Computed values

*HCOOH → *HCOO + *H on Mo(321) predosed with iodine to 5.4 atoms nm⁻², slab cell with a surface area of 1.11 nm²; harmonic transition-state theory on RPBE//rev-vdW-DF2 (remark: any barrier to entering the layer is left out); log10 of the unblocked reaction probability per gas-surface encounter at 300 °C (no blocking by the layer): -11.5